SnIn3I5 [C2/c] by r2SCAN+rVV10 -> Sn–I nearest-neighbor distance 3.04 Å, In–I nearest-neighbor distance 3.31 Å
Al7Ga12Mg [R-3] by r2SCAN -> Ga–Al nearest-neighbor distance 2.59 Å, Mg–Ga nearest-neighbor distance 2.78 Å
BiNi2ZrSc4 [I4/mcm] by r2SCAN -> shortest Ni–Ni bond length 2.67 Å, Sc–Ni nearest-neighbor distance 2.71 Å, Zr–Ni nearest-neighbor distance 2.71 Å, Sc–Bi nearest-neighbor distance 3.07 Å
TaNpRbO6 [Imma] by r2SCAN+U -> Ta–O nearest-neighbor distance 1.95 Å, Np–O nearest-neighbor distance 2.04 Å, Rb–O nearest-neighbor distance 3.20 Å
Hf4Ga3Al [Pmm2] by r2SCAN -> Ga–Al nearest-neighbor distance 2.50 Å, shortest Ga–Ga bond length 2.50 Å, Hf–Ga nearest-neighbor distance 2.76 Å
ordered AgAlTe0.5Se1.5 [C2] by r2SCAN+rVV10 -> Al–Se nearest-neighbor distance 2.40 Å, Al–Te nearest-neighbor distance 2.60 Å, Ag–Se nearest-neighbor distance 2.64 Å
AgGaO(SeO4) [C2/c] by r2SCAN -> Se–O nearest-neighbor distance 1.65 Å, Ga–O nearest-neighbor distance 1.81 Å, Ag–O nearest-neighbor distance 2.35 Å
GaNiFeNb [I-4m2] by r2SCAN -> Fe–Ga nearest-neighbor distance 2.59 Å, Nb–Fe nearest-neighbor distance 2.59 Å, Nb–Ni nearest-neighbor distance 2.59 Å